## AbC AcB-stacked antiparallel bilayer ZrSe$_2$, under +4% biaxial strain, stacking listed bottom to top, anions in uppercase
HSE06 on r2SCAN+rVV10 geometries results
remark: not checked against measurements
valence band maximum at the Γ point with respect to the top-surface vacuum level: -6.483 eV
wavefunction weight on layer 1 from the bottom at the valence band edge E$_v$: 59 %
wavefunction weight on layer 2 from the bottom at the valence band edge E$_v$: 41 %
CBM energy at the M point referenced to the top-surface vacuum level: -4.874 eV
CBM weight on layer 1 from the bottom: 33 %
CBM weight on layer 2 from the bottom: 67 %